{"formula": "amorphous-phase Ga₂O₃", "case": "O atom (bonded to 3 Ga; 2.53 Å from the defect) at an O vacancy with one H 2.5 Å away (charge -1; as H on metal; the missing O was bonded to 3 Ga; the metals nearest to the vacant site are Ga at 1.1 Å, Ga at 1.6 Å, Ga at 2.5 Å, Ga at 3.1 Å and Ga at 3.4 Å)", "xc": "LAK on r²SCAN geometries", "remark": "such values missed their lab check; a learned potential made the glass; metals trap two of the electrons", "¹⁷O quadrupole coupling constant (C_Q) [MHz]": 5.04}
{"formula": "amorphous oxide of In and Ga in the atomic ratio 1:1", "case": "O atom (bonded to 1 In and 2 Ga; 3.66 Å from the defect) at interstitial H (charge -1; as H on metal; nearest metals Ga at 1.7 Å, In at 1.9 Å, Ga at 2.9 Å, Ga at 3.0 Å and In at 3.5 Å)", "xc": "r²SCAN", "remark": "such values missed their lab check; a learned potential made the glass; usually not the lowest form at this charge", "¹⁷O quadrupole coupling constant (C_Q) [MHz]": 5.07, "EFG asymmetry parameter η": 0.29}
{"formula": "non-crystalline In–Ga–Zn oxide with [In]:[Ga]:[Zn] = 5:1:3", "case": "O atom (bonded to 2 In, 1 Ga and 1 Zn; 3.11 Å from the defect) at an O vacancy with one H 3.0 Å away (charge -1; as H on metal; the missing O was bonded to 1 Ga and 2 Zn; the metals nearest to the vacant site are Ga at 1.6 Å, Zn at 1.7 Å, Zn at 2.0 Å, Zn at 3.0 Å and Zn at 3.2 Å)", "xc": "LAK on r²SCAN geometries", "remark": "such values missed their lab check; a learned potential made the glass; it may ionize in a larger cell; metals trap two of the electrons, and in HSE06 such forms are almost never as stable as charge +1", "¹⁷O quadrupole coupling constant (C_Q) [MHz]": -1.53}
{"formula": "amorphous oxide of Ga and Zn in the atomic ratio 5:1", "case": "O atom (bonded to 2 Ga and 2 Zn; 2.88 Å from the defect) at interstitial H (charge -1; as H on metal; nearest metals Ga at 1.6 Å, Ga at 2.6 Å, Ga at 2.7 Å, Ga at 2.8 Å and Zn at 2.9 Å)", "xc": "LAK on r²SCAN geometries", "remark": "such values missed their lab check; a learned potential made the glass; usually not the lowest form at this charge", "¹⁷O quadrupole coupling constant (C_Q) [MHz]": -3.17}
{"formula": "amorphous In-Ga oxide (In:Ga = 2:1)", "case": "O atom (bonded to 2 In and 1 Ga; 3.91 Å from the defect) at an O vacancy holding two H (charge +2; as one H on metal and a hydroxyl; the missing O was bonded to 1 In and 2 Ga; nearest metals Ga at 2.0 Å, Ga at 2.1 Å, In at 2.4 Å, In at 3.0 Å and Ga at 3.7 Å)", "xc": "r²SCAN", "remark": "such values missed their lab check; a learned potential made the glass", "¹⁷O quadrupole coupling constant (C_Q) [MHz]": 5.65, "EFG asymmetry parameter η": 0.22}
{"formula": "non-crystalline In–Ga–Zn oxide with [In]:[Ga]:[Zn] = 1:2:1", "case": "O atom (bonded to 2 Ga and 1 Zn; 2.63 Å from the defect) at interstitial H (charge -1; as H on metal; nearest metals Ga at 1.6 Å, Ga at 2.7 Å, Zn at 2.7 Å, Zn at 3.0 Å and Zn at 3.3 Å)", "xc": "HSE06 on r²SCAN geometries", "remark": "such values missed their lab check; a learned potential made the glass; usually not the lowest form at this charge", "¹⁷O quadrupole coupling constant (C_Q) [MHz]": 5.78}
{"formula": "amorphous oxide of In and Zn in the atomic ratio 1:5", "case": "O atom (bonded to 1 In and 3 Zn at 2.02 to 2.30 Å), defect-free, quenched sample 3", "xc": "LAK on r²SCAN geometries", "remark": "such values missed their lab check; a learned potential made the glass; the sign means little, as η is near 1", "¹⁷O quadrupole coupling constant (C_Q) [MHz]": -2.30}
{"formula": "amorphous oxide of In and Zn in the atomic ratio 1:2", "case": "O atom (bonded to 2 In and 2 Zn; 3.15 Å from the defect) at interstitial H (charge -1; as a hydroxyl; nearest metals Zn at 2.3 Å, In at 2.4 Å, Zn at 2.5 Å, Zn at 2.6 Å and In at 3.1 Å)", "xc": "HSE06 on r²SCAN geometries", "remark": "such values missed their lab check; a learned potential made the glass; it may ionize in a larger cell; metals trap two of the electrons, and in HSE06 such forms are almost never as stable as charge +1; includes a lasting rearrangement of the glass; the sign means little, as η is near 1", "¹⁷O quadrupole coupling constant (C_Q) [MHz]": 2.45}